Task: estimate the r²SCAN result for orthorhombic CuHgPdO4 (Imma).
Answer: electron effective mass 0.44 m_e